{"formula": "α-cristobalite SiO2(101) slab bearing 4.9 single silanols (≡Si-OH) per square nanometer of surface", "case": "band of the umbrella of CH3 bonded to N (4 modes per cell) at the reacting site before the step O-Hf(C5H5)(NMe2)2* → O-HfH(C5H5)(NMe2)* + MeN=CH2 (earlier: HfCp(NMe2)3 binds at O-H and loses NMe2 as HNMe2), 1.6 nm² supercell", "xc": "PBEsol", "remark": "not checked against measurements; rough, from few k-points", "sum of the two in-plane components of the infrared intensity per cell [km/mol]": 12}
{"formula": "freestanding (100)-oriented HfO2 thin film 6 cation layers thick, cut from the ferroelectric orthorhombic Pca2_1 phase", "case": "polar axis: c, supercell: 1x2, adsorbates: none", "xc": "r2SCAN+rVV10", "remark": "not checked against measurements", "mean cation q_Bader (cation layer 1 from the surface, two-face average) [e]": 2.58, "mean cation q_Bader (cation layer 2 from the surface, two-face average) [e]": 2.65, "mean cation q_Bader (cation layer 3 from the surface, two-face average) [e]": 2.66}
{"formula": "the gas-phase dissociation NiCl2(NMe3) → NiCl2 + NMe3", "xc": "r2SCAN-D4//ωB97X-D3(BJ)", "remark": "not checked against measurements", "bond dissociation energy (BDE) at 0 K [eV]": 1.36}
{"formula": "bare Mo(110)", "case": "full inhibitor layer of HCOOH (bound by HCOOH → CHO2* + ½ H2), 1.54 nm² cell, 7.2 molecules per nm²", "xc": "r2SCAN+rVV10", "remark": "the full layer is bonded otherwise than a lone molecule", "surface work function [eV]": 3.23}
{"formula": "an O vacancy holding one H in amorphous InGaZnO4 (cooled at 3 K/ps)", "case": "charge -1, with H bonded to Ga at 1.56 Å, and 2.66 Å from the nearest O", "xc": "r2SCAN", "remark": "a learned potential made the glass; this method's wavenumbers just missed their lab check", "top harmonic frequency among the H vibrations [cm^-1]": 1931, "H Bader charge [e]": -0.45}
{"formula": "aqueous reaction [PH(O)2(OCH2CH3)]⁻ + H2O → CH3CH2OH + [PH(O)2(OH)]⁻", "case": "purely implicit solvation in pure water, undissociated molecules at 1 M", "xc": "ωB97M-V/C-PCM//B3LYP-D4", "remark": "checked against only a few measurements", "free energy of reaction ΔGr (T = 25 °C) [kJ/mol]": -5.5}
{"formula": "ethylenediamine-assisted hydrolysis of the Si–C bond in the low-k organosilicate cluster model Si(OH)3–CH3 in aqueous solution", "case": "3 additional explicit water molecules, 1 M etchant, associative mechanism", "xc": "r2SCAN-D4/SMD//B3LYP-D4", "remark": "this method missed its lab check; the change with temperature is unreliable", "log10 of the Eyring rate constant per bond (s⁻¹) at 80 °C and 1 M etchant": -10.3}
{"formula": "H_i point defect near the interface of a-SiO2 on a-InGaZnO4", "case": "host a-InGaZnO4, depth from interface 2: 1.9 Å, bonded neighbors: 1 O at q = +1, 1 Zn at q = -1", "xc": "HSE06", "remark": "one site in one model", "integrated spin density in charge state -1 [μ_B]": 0.00, "nearest-neighbour distance of the H atom (H–Zn), q = -1 [angstrom]": 1.576, "IAO partial charge on H (charge state -1) [e]": -0.48}
{"formula": "monoclinic Hf0.5Zr0.5O2 (P21/c)", "case": "εxx = εyy = +3% referred to the polar phase's (001) plane, this phase's own lowest-energy orientation, one SQS realization, Hf16Zr16O64", "xc": "r2SCAN", "remark": "not checked against measurements", "tr(ε^S)/3 (static, relative)": 19.3, "out-of-plane static dielectric constant at constant strain, long and twofold axes lying in the film plane": 21.3, "average high-frequency dielectric constant ε∞": 4.69, "minimum principal value of the static relative permittivity tensor at fixed strain": 16.4, "intermediate principal value of the clamped static dielectric tensor": 20.1, "largest eigenvalue of the static dielectric tensor at fixed strain": 21.4}
{"formula": "bare Si0.5Ge0.5(100), with buckled dimers (p(2×2))", "case": "one impact of a neutral 25 eV Ar atom, incident along the normal, on a line that passes 0.68 Å from Ge 4.4 Å below the top and 1.25 Å from Si 5.8 Å below the top, slab at 0 K, at the moment of the greatest force on the projectile", "xc": "r2SCAN molecular dynamics", "remark": "the slab is thin for this impact; one trajectory, not a mean", "projectile depth coordinate measured from the host's highest atom (positive into the solid) [angstrom]": 2.94}
{"formula": "beta-Si3N4", "case": "hydrogen interstitial defect neighboring aluminum incorporated on the silicon sublattice, charge 0, C1 symmetry, local vibrational mode: the highest of 5, mainly a stretch of N-H", "xc": "r2SCAN", "fractional contribution of the defect's hydrogen atom to the kinetic energy of the mode": 0.93, "modal KE fraction (N neighbour, 1.06 Å from defect H)": 0.06, "vibration angle of the defect's H atom with respect to the c-axis [°]": 5}
{"formula": "gas-phase dissociative electron attachment e⁻ + CuEt → Cu⁻ + C2H5", "xc": "PBE0-D3(BJ)//ωB97X-D3(BJ)", "remark": "not checked against measurements", "thermodynamic threshold energy at 0 K [eV]": 0.96}
{"formula": "CCO on O-precovered Ru(0001) (13.8 O/nm²)", "case": "1.02 nm² surface supercell", "xc": "r2SCAN+rVV10//rev-vdW-DF2", "remark": "the same calculation in rev-vdW-DF2 missed its lab check on clean surfaces", "ΔE_form with CH4, H2O and H2 gases as the energy reference [eV]": 4.47, "shift in adsorption energy vs. the clean surface (positive if weaker) [eV]": 1.68}
{"formula": "Si-term. C49-TiSi2(010), clean flat surface", "case": "surface termination: first layer 1.99 Å above second layer ((Ti)), primitive in-plane cell", "xc": "r2SCAN + Boltzmann transport", "remark": "this method missed its lab check on pure metals", "diffuse scattering fraction 1 - p (0 for specular scattering)": 0.075, "Δρ·d per surface, thick-film limit, averaged over current directions [μΩ cm nm]": 1.75, "excess resistivity × film thickness per surface, thick-film limit, for current flow along [100] [μΩ cm nm]": 2.92, "excess resistivity × film thickness per surface, thick-film limit, for current flow along [001] [μΩ cm nm]": 0.61, "non-specularity 1 − p of electron scattering, unrelaxed geometry (0 if specular)": 0.055, "Δρ·d per surface, thick-film limit, p = 0 [μΩ cm nm]": 23.39}
{"formula": "aqueous [Co(N2H4)(H2O)5]²⁺", "case": "octahedral, quartet, ligand bound by 1 amine N; ligand, in any protonation state: hydrazine", "xc": "B3LYP-D4/C-PCM with no outer waters", "O–H bond length for the most positively charged H [angstrom]": 0.971, "zero-point energy [kJ/mol]": 470.7, "coordination number of cobalt": 6}
{"formula": "bare (-111) surface of the monoclinic polymorph of ZrO2", "case": "ordered monolayer of the carboxylic acid C7H6O2 (R-COOH → RCOO* + H*, R = phenyl, H* on a surface anion)", "xc": "rev-vdW-DF2", "remark": "this kind of calculation missed its lab check", "packing density with the lower energy per molecule (2.25 vs. 4.51) [molecules/nm²]": 2.25}
{"formula": "AlCl3 on Al-terminated Al3Ta(110)", "xc": "optB88-vdW//rev-vdW-DF2", "remark": "the same calculation in rev-vdW-DF2 missed its lab check on binding energies", "harmonic Gibbs free energy of adsorption at 10 Pa and 200 °C [eV]": -1.04, "harmonic Gibbs free energy of adsorption at 10 Pa and 300 °C [eV]": -0.78, "harmonic Gibbs free energy of adsorption at 10 Pa and 400 °C [eV]": -0.54}
{"formula": "the reaction SiClI2* → SiClI* + I* on Si-terminated tetragonal WSi2(112)", "xc": "r2SCAN+rVV10//rev-vdW-DF2", "remark": "not checked against measurements", "reaction energy for separately adsorbed reactants and products [eV]": -0.61}
{"formula": "gas-phase reaction MoCl5 + SiH(OSiH3)3 → MoHCl4 + SiCl(OSiH3)3", "case": "second reactant: a molecular model of a hydride; surface modeled: silica", "xc": "PW6B95-D3(BJ)//ωB97X-D3(BJ)", "remark": "not checked against measurements", "H(products) − H(reactants) at 298 K [kJ/mol]": -40.8}
{"formula": "an uncharged 180° domain wall in an SnS-type monolayer of SnSe", "case": "at +4% strain along the armchair axis with the other axis held, started on a row with an upper metal, two walls per 10 cells", "xc": "LDA", "remark": "not checked against measurements; the walls overlap; the wall may be at a saddle, and functionals differ widely", "domain wall energy (negative if stripe domains are favored) [meV/Å]": 14.87, "maximum polar displacement within a domain as a fraction of the single-domain value": 0.80}
{"formula": "Si", "sg": "Fd-3m", "case": "interstitial hydrogen atom at a 90° Shockley partial dislocation, Burgers vector 1/6⟨112⟩, line along ⟨110⟩, glide plane (111), core structure: glide set, with the double-period reconstruction, one defect per 15.4 Å of line", "xc": "dielectric-dependent r2SCAN hybrid on r2SCAN geometries", "remark": "the same calculation in r2SCAN missed its lab check", "defect–dislocation binding energy for q = +1, positive for attraction [eV]": 0.43}
{"formula": "the gas-phase dissociative ionization e⁻ + ZnMe(CH2SiMe3) → Zn(CH2SiMe3) + CH3⁺ + 2 e⁻", "xc": "B2GP-PLYP-D3(BJ)//ωB97X-D3(BJ)", "remark": "not checked against measurements", "thermodynamic threshold energy at 0 K [eV]": 12.84}
{"formula": "an isolated pair of neutral Rh and Ta atoms", "case": "lowest electronic state found, head-on collision, by centre-of-mass energy", "xc": "scalar-relativistic r2SCAN", "remark": "not checked against measurements; lacks spin-orbit coupling, which matters here", "turning-point distance for a collision energy of 1 eV [angstrom]": 1.666, "turning-point distance for a collision energy of 3 eV [angstrom]": 1.623, "turning-point distance for a collision energy of 10 eV [angstrom]": 1.520, "turning-point distance for a collision energy of 30 eV [angstrom]": 1.367, "turning-point distance for a collision energy of 100 eV [angstrom]": 1.152}
{"formula": "Cl/Pt(110) with 1.1 Cl atoms nm⁻² adsorbed on the originally clean surface", "case": "reaction 1/2 Cl2(g) → Cl(surface), surface unit cell of 0.87 nm²", "xc": "rev-vdW-DF2//r2SCAN+rVV10", "remark": "r2SCAN+rVV10 missed its lab check; its electronic state is in doubt; r2SCAN+rVV10's magnetism here may be an artefact", "mean reaction energy between zero coverage and this coverage [eV]": -1.99}